First-principles data

We ran r2SCAN on Sb substituting for Si in Si2N2O (space group Cmc21) (1 in 12) (remark: doubtful: it includes the strain energy of another functional's geometry) and found that its substitutional energy is 6.49 eV.
When a Ge-for-Al substitution (Ge_Al) (next to 6 Al, 2 Ta and 4 Ti) in TiTaAl₂ (space group P2/m) (1/18 substitution) is calculated with PBE, the substitutional energy is -0.17 eV.